With DFT (r2SCAN), we obtain for NiSb2 (Pnnm) (remark: without LO-TO splitting) a maximum zone-center phonon frequency (no LO-TO splitting) of 239 cm⁻¹.

With MACE-MPA-0 (machine-learned potential), we obtain for NaSnH (P21/m) (remark: without LO-TO splitting) a maximum zone-center phonon frequency (no LO-TO splitting) of 1285 cm⁻¹.

With BEEF-vdW, we obtain for RuPt3 (Cmmm) (remark: without LO-TO splitting) a maximum zone-center phonon frequency (no LO-TO splitting) of 191 cm⁻¹.

With MACE-MPA-0 (machine-learned potential), we obtain for Ge6SiC (R3m) (ε_[0001] = -0.5%, uniaxial) (remark: without LO-TO splitting) a maximum zone-center phonon frequency (no LO-TO splitting) of 540 cm⁻¹.

Calculations on In4BAs4Sb (R3m) with PET-MAD-S 1.6 (machine-learned potential) (remark: without LO-TO splitting) yield a maximum zone-center phonon frequency (no LO-TO splitting) of 595 cm⁻¹.

With DFT (PBEsol), we obtain for Na2ScGaS4 (I-4) (remark: without LO-TO splitting) a maximum zone-center phonon frequency (no LO-TO splitting) of 362 cm⁻¹.

Calculations on Mg2CdZnS4 (Amm2) with PET-OMAD-S+D3(BJ) (machine-learned potential) (remark: without LO-TO splitting) yield a maximum zone-center phonon frequency (no LO-TO splitting) of 376 cm⁻¹.

Calculations on Cu2IrHg (P4/mmm) with hybrid DFT (HSE06) (remark: without LO-TO splitting) yield a maximum zone-center phonon frequency (no LO-TO splitting) of 204 cm⁻¹.